Simulation summary

HgReO₄ (mercury(I) perrhenate) in P2₁/c by r2SCAN+rVV10 shifted to the HSE06 gap → lowest photon energy with direct absorption coefficient α_dir ≥ 1 μm⁻¹ 3.60 eV, calculated onset energy in excess of the band gap Eg 0.00 eV, lowest photon energy with direct absorption coefficient α_dir ≥ 10 μm⁻¹ 3.71 eV, 589 nm absorption coefficient due to k-conserving transitions 0.00 per μm, ideal solar cell efficiency η (thickness L = 0.5 μm, direct absorption) 0.9 %
NiCrV4O12 in P1 by r2SCAN+U → C11 118 GPa, C12 53.3 GPa, C13 59.6 GPa, C22 143 GPa, C23 41.1 GPa, C33 126 GPa
SrRhSi3 in I4mm by r²SCAN → nearest-neighbour bond length d(Rh–Si) 2.39 angstrom, nearest-neighbour bond length d(Sr–Si) 3.16 angstrom
Ba₆As₂PN in P2₁/c by r2SCAN+rVV10 → hole eff. mass (b direction) 0.81 m_0, effective mass of holes at 4° to the a-axis 1.1 m_0, mh at 4° to the (001) plane normal 3.8 m_0
PbZr(BO₃)₂ in R-3c by r2SCAN shifted to the HSE06 gap → ordinary refractive index at 589 nm 2.00, refractive index at 589 nm for light polarized along c 1.93
LaAg₃Ga in Cm by r²SCAN → C11 105 GPa, C12 71.1 GPa, C13 69.2 GPa, C22 111 GPa, C23 64.1 GPa, C33 76.0 GPa
CoRu₄Al₅ in P4/mmm by r²SCAN → net spin moment 0.00 μB per atom
La₂Pt₃AgGe₄ in P-4m2 by r²SCAN → Drude plasma frequency 4.67 eV, √⟨v_F²⟩ 6.19 ×10⁵ m/s, figure of merit ρ0λ 14.3 ×10⁻¹⁶ Ω m², plasma frequency along the direction where it is lowest 3.41 eV, maximum Drude plasma frequency 5.19 eV, ρλ product along the best axis 11.8 ×10⁻¹⁶ Ω m²